Simulation summary

1. RbNaZnS2 [C2/c, no. 15]: HSEsol calculated Eg^dir 3.278 eV
2. gadolinium oxychloride [P4/nmm, no. 129], ε_[001] = +1.5%, uniaxial: r²SCAN net magnetization 2.33 μB/atom
3. zinc tantalate [C2, no. 5], (001) biaxial strain, ε = -1.2%: r²SCAN E_strain 3.116 meV atom⁻¹, average in-plane normal stress (+ tensile, − compressive) -3.071 GPa
4. NpFe2Si2 [I4/mmm], +3% biaxial strain in the (001) plane: GGA-PBEsol cell length a 4.024 Å, c 9.072 Å, calculated density 9.155 g/cc, average nearest-neighbor distance 2.428 Å, shortest bond length from Si to its first coordination sphere 2.277 Å, distance from silicon to the furthest atom in its first coordination sphere 2.405 Å [measured: unstrained NpFe2Si2 (ThCr2Si2 type, I4/mmm): a = 3.87 Å]
5. BiH3 [Ama2, no. 40]: rev-vdW-DF2 calculated density 4.848 g/cc, average nearest-neighbor distance 1.837 Å, c 5.153 Å, average distance from the Bi site to its 3 nearest neighbors 1.837 Å
6. MoFe5 [P-62m, no. 189]: MACE-MPA-0 (machine-learned potential) E_f 0.14 eV/atom
7. GaSCl [P3m1, no. 156]: r²SCAN+D3(BJ) volume 23.3 Å^3/atom
8. tetragonal silver indium diselenide, ε_[001] = +1.6%, uniaxial: evGW0@r²SCAN energy at which optical absorption first reaches 10 per micrometre 2.109 eV, reflectivity at 589 nm 25.27 %, real refractive index (589 nm) 2.938, optical constant k at λ = 589 nm 0.467, real refractive index (193 nm) 2.418, optical constant k at λ = 193 nm 1.629 [measured: unstrained AgInSe2 (chalcopyrite, I-42d): refractive index = 2.62 (at 10600 nm)]
9. FeIrPt6 [I4/mmm]: SevenNet-0 (machine-learned potential) volume 14.9 Å^3/atom
10. SrAuO2 [R-3m, no. 166]: r²SCAN-L electronic DOS in a window of about ±0.2 eV centered on the Fermi energy 1.594 states/eV per atom, average band velocity magnitude at EF 1.268 10⁵ m/s
11. trimanganese silicide [Pm-3n, no. 223]: LAK (remark: doubtful) electronic DOS in a window of about ±0.2 eV centered on the Fermi energy 0.564 states/eV per atom
12. tellurium disulfide [P-3m1, no. 164]: rev-vdW-DF2 Voigt–Reuss–Hill shear modulus 21.13 GPa, Hill-averaged Young's modulus 52.04 GPa, energy relative to the P212121 phase -119.8 meV atom⁻¹, VRH Poisson's ratio 0.232